DFT results

Compound, Symmetry, Case, Theory, Result
Ba2ZrTiO6, Amm2, +3% biaxial strain parallel to (001), WC, average electron effective mass 1.41 m_e
ZnSiBi2, I-42d, -, DFT-PBEsol, mass density 7.039 g/cm3; mean nearest-neighbour (NN) spacing 2.694 angstrom; lattice constant a 6.255 angstrom; length of lattice vector c 12.33 angstrom; average nearest-neighbor distance at the 4-coordinate Bi site 2.696 angstrom